First-principles data

Ti3PtC2 in P6_3/mmc, V(Pt)⁰, 48-atom supercell; HSEsol; electronic density of states near the Fermi level (within about 0.4 eV) 0.428 states/eV per atom
Hf6VAs2 in P31m, Nb(Hf) (12-fold site), 1 out of 18; optB88-vdW; electronic density of states near the Fermi level (within about 0.4 eV) 0.750 states/eV per atom
NaLi2AcP2 in P-3m1, H(i)⁰, 54-atom simulation cell, with respect to the elemental phases; r2SCAN meta-GGA; defect formation energy 1.02 eV
LaGaSe2 in C2; HSE06 hybrid DFT; theoretical max. energy gap near E_F 0.507 eV; theoretical HOMO-LUMO energy gap ΔE_HL 0.507 eV
layered perovskite NaLaTiO4(100) slab, slab thickness = 9.4 Å; r2SCAN+D3(BJ); E_vac − E_VBM 4.98 eV
TiSn3S4Te4 in C2/m, V(Te)⁰ (next to 2 Sn, 1 Te and 1 Ti), 36-atom simulation cell, with respect to the elemental phases; PET-OMAD-S (machine-learned potential); defect formation energy 0.58 eV
Y2ZrInO in P4/mmm; r2SCAN meta-GGA; unit-cell parameter a 4.843 Å; lattice parameter c 4.400 Å
Ca3ZnN in Pm-3m; vdW-DF; electronic density of states near the Fermi level (within about 0.4 eV) 0.676 states/eV per atom
Rb2CdSnCl6(10-10) slab in R-3, slab thickness = 6.6 Å; r2SCAN+rVV10; E_vac − E_VBM 5.78 eV
UPdIn(10-10) slab in P-62m, slab thickness = 6.2 Å; PET-OMat-S (machine-learned potential); specific surface energy 1.17 J m⁻²
B2 PdIn, Ca(In), 1 out of 16; HSE06 hybrid DFT; electronic density of states near the Fermi level (within about 0.4 eV) 0.287 states/eV per atom
Hf5Ga2Sb in Fmmm, Sb(Ga)⁰, 32-atom supercell; HSE06 hybrid DFT; electronic density of states near the Fermi level (within about 0.4 eV) 0.695 states/eV per atom
YAu8Al2(110) slab in C2/m, slab thickness = 8.1 Å; r2SCAN meta-GGA; WF 4.86 eV
Nb3Mo in Fm-3m, V(Mo)⁰, Mo-rich limit, 32-atom supercell; MS-B86bl (remark: doubtful: it includes the strain energy of another functional's geometry); defect formation energy 3.55 eV
HfTi2N2(010) slab in Immm, slab thickness = 6.1 Å; r2SCAN meta-GGA; mean nearest-neighbor separation 2.077 Å; film thickness t from the outermost nuclear positions 4.353 Å; shortest interatomic contact 1.990 Å
GeSiC in Cm; GFN1-xTB (tight binding); electronic density of states near the Fermi level (within about 0.4 eV) 0.087 states/eV per atom
HfNAt in Pmmn, sheet, 2 layers; rev-vdW-DF2 (remark: doubtful); harmonic mean of the directional hole effective masses 0.504 m₀
MgTa2O6 in P4_2/mnm, Ag(Mg), 1 out of 4; DFT (PBEsol) (remark: doubtful); ΔE_sub 6.58 eV
ScRhGe(010) slab in Pnma, slab thickness = 8.2 Å; PET-OMat-S (machine-learned potential); specific surface energy 1.62 J m⁻²
WTi3C4(100) slab in I4/mmm, slab thickness = 8.6 Å; HSE06 hybrid DFT; electronic density of states near the Fermi level (within about 0.2 eV) 0.185 states/eV per atom
HfZr2STe5 in Cm, sheet, 2 layers; HSE06+D3(BJ); WF 4.90 eV
FeNiCu2(110) slab in P4mm, slab thickness = 7.1 Å; DFT (PBEsol); WF 4.72 eV
Ba2P in Fd-3m; PET-OMAD-S (machine-learned potential); polycrystalline longitudinal sound velocity 4.136 km/s; polycrystalline transverse sound velocity 2.610 km/s; Debye temperature Θ_D from the average sound velocity 237.3 K
MgHg2SSe2 in Cmc2_1; DFT (PBEsol) (remark: without LO-TO splitting); maximum zone-center phonon frequency (no LO-TO splitting) 347 cm-1